When SbNO (P32) is calculated with DFT-r2SCAN, the static dielectric constant κ is 9.
We ran DFT-r2SCAN on AlGaSe5 (I-4) (at p = 2 GPa) and found that its static dielectric constant κ is 21.
When Li2TaBiO6 (R3) (+1.5% equibiaxial strain in (0001)) is calculated with DFT-PBEsol, the static dielectric constant κ is 34.
We ran DFT-r2SCAN on Rb2CdF4 (I4/mmm) and found that its static dielectric constant κ is 11.
When RbMgH2F (P4/mmm) (+1.5% uniaxial strain along [110]) is calculated with PBEsol+D4, the static dielectric constant κ is 9.
We ran DFT-PBEsol on RbCdInBr6 (P312) and found that its static dielectric constant κ is 7.
We ran DFT-r2SCAN on La2Y2O4TeSe (Amm2) (-1% equibiaxial strain in (001)) and found that its static dielectric constant κ is 24.
We ran DFT-PBEsol on GaAlP2 (I-42d) and found that its static dielectric constant κ is 12.
When InAl3P2As2 (R3m) (-1% equibiaxial strain in (0001)) is calculated with DFT-r2SCAN, the static dielectric constant κ is 10.
When LiLa2CuO2S2 (P-4m2) (-0.8% equibiaxial strain in (100)) is calculated with r²SCAN+D4, the static dielectric constant κ is 17.
When Fr2NbSeCl5 (I4mm) (+1.5% uniaxial deformation along [001]) is calculated with DFT-r2SCAN, the static dielectric constant κ is 6.
When Na2CaPbCl6 (R3) is calculated with DFT-r2SCAN, the static dielectric constant κ is 8.
We ran DFT-PBEsol on SrLaKSSe2 (Cmcm) and found that its static dielectric constant κ is 7.
When rock-salt MgSe (Fm-3m) (-1.5% uniaxial strain along [111]) is calculated with DFT-PBEsol, the static dielectric constant κ is 17.
When Mg2SnSe4 (I-42m) is calculated with DFT-r2SCAN, the static dielectric constant κ is 8.
We ran DFT-PBEsol on Rb2PdO2 (Cmc21) (remark: doubtful) and found that its static dielectric constant κ is 10.